DFT results

* low-density amorphous InGaZnO4 (5.24 g/cm³), Zn atom (bonded to 4 O; 3.65 Å from the defect) at an O vacancy (charge +2; the missing O was bonded to 1 In, 1 Ga and 2 Zn; nearest metals In at 2.3 Å, Zn at 2.4 Å, Zn at 2.5 Å, Ga at 2.8 Å and Zn at 3.4 Å): LAK on r2SCAN geometries (remark: such values missed their lab check; a learned potential made the glass) ⁶⁷Zn C_Q -25.6 MHz